Simulation summary

Calculations on a surface Ta atom (bonded to 3 N, and to 2 O of the adsorbate; level with the adsorbate-free surface's top heavy atom) beside reacted hexafluoroacetylacetone (enol) (split into C5HF6O2 (on Ta) and H (on Ta)) on bare θ-TaN(0001), ending in Ta (coverage 1.12 per nm²) with r2SCAN ΔSCF on r2SCAN+rVV10 geometries (remark: its lab check passed, but had no case like this; the surface is metastable, as it has a lower form; other products may be lower) yield an E$_B$(Ta 4f7/2) − E$_B$(substrate Ta 4f7/2) of -0.19 eV, a Ta 4f7/2 BE shift from the substrate line (initial-state part only) of 0.17 eV and a ΔBE_final(Ta 4f7/2) vs. substrate peak of -0.36 eV.